Calculated properties

trigonal Ba₆RhSb₂ [P31m], neutral N at an interstitial site, relative to the pure elements, supercell of 27 atoms; SOGGA (remark: doubtful: it includes the strain energy of another functional's geometry); formation energy -1.47 eV
triclinic YSeS [P1]; hybrid DFT (HSE06); density 4.489 g/cm³; mean distance to the nearest neighbour 2.593 Å; mean distance from S to its nearest neighbour 2.485 Å; mean distance from Se to its nearest neighbour 2.507 Å
rhombohedral Sc₂Co₃Al [R3̄m], Si atom occupying an Al lattice site, 1 out of 4; MACE-MPA-0 (machine-learned potential); substitution energy -1.02 eV
tetragonal CdHg₂Te₃ [I4̄m2], (100) surface, slab thickness = 6.9 Å; DFT-PBEsol; ionization potential 4.99 eV
CaLa2Ag6 [P6/mmm]; DFT-PBEsol; bulk modulus 57 GPa
cubic TiTaMoRu [F4̄3m], Hf atom occupying a Ta lattice site, 1 out of 8; DFT-PBEsol; density of states within about 0.4 eV of the Fermi level 0.693 states/eV per atom
rhombohedral Fe₂O₃ [R3̄c], Te atom occupying a Fe lattice site, 1 out of 16; hybrid DFT (HSE06); net spin moment of the cell 72 μB; largest spin moment on one atom 4.180 μB
tetragonal Os₄Ga [I4/m]; optPBE-vdW; density of states within about 0.4 eV of the Fermi level 1.022 states/eV per atom
orthorhombic Mo₂C [Pnnm], (010) surface, slab thickness = 13.0 Å; DFT-PBEsol; work function 3.82 eV [measured: Mo2C (phase not stated): work function 4.74 eV]
rhombohedral HgZn₄SeTe₄ [R3m]; DFT (r2SCAN); mean electron effective mass 0.08 electron masses
rhombohedral K₂InBiBr₆ [R3]; HLE17; calculated widest gap near the Fermi level 2.459 eV; calculated gap between filled and empty levels 2.459 eV
tetragonal LaPd₂GaGe [P4/nmm], (100) surface, slab thickness = 4.3 Å; r2SCAN+rVV10; work function 3.85 eV
trigonal Ca₃N₂ [P3̄m1], (112̄0) surface, slab thickness = 9.6 Å; WC; electron affinity 1.23 eV
tetragonal TiTaMoAl [P4mm], (110) surface, slab thickness = 6.9 Å; r2SCAN+SOC; work function 4.73 eV
Cu3AsS4 [P-43m], neutral Cl interstitial, 32-atom cell; DFT-PBEsol; density of states within about 0.4 eV of the Fermi level 0.348 states/eV per atom
Ni₂AuIn₄, thin (101̄1)-oriented layer, thickness ≈ 7 Å, indices referred to the ordered cell, Bi substituted for the outermost In; DFT (r2SCAN); density of states within about 0.2 eV of the Fermi level 0.520 states/eV per atom
monoclinic Ag₃In₂GaSe₆ [C2/m]; DFT-PBEsol; density of states within about 0.4 eV of the Fermi level 0.351 states/eV per atom; energy of mixing from AgInSe2 and AgGaSe2 in the R-3m structure 5.747 meV/atom
orthorhombic SrPdNiGa₅ [Imm2], (010) surface, slab thickness = 10.7 Å; BEEF-vdW; density of states within about 0.2 eV of the Fermi level 0.504 states/eV per atom
Sc2Ni3Zn [P63/mmc]; DFT-PBEsol (remark: without LO-TO splitting); highest zone-center phonon frequency 313 cm⁻¹
monoclinic Mo₂S₂SeTe [C2/m], two-dimensional crystal, 3-layer slab; DFT (LDA); hole mass (harmonic mean over directions) 1.178 m_e
orthorhombic Ca₂YAu₃ [Cmmm], (010) surface, slab thickness = 22.8 Å; v2-sregTM; work function 3.08 eV
orthorhombic Hf₃Pd₂NiGaAl₂ [Amm2], (010) surface, slab thickness = 12.2 Å; r2SCAN+rVV10; work function 4.18 eV
cubic LaCrF₆ [Fm3̄m]; BEEF-vdW; largest spin moment on one atom 2.801 μB
LaNiO3 [C2/c], (010) surface, 8.2 Å film; DFT (r2SCAN); net magnetic moment 0.20 μB per atom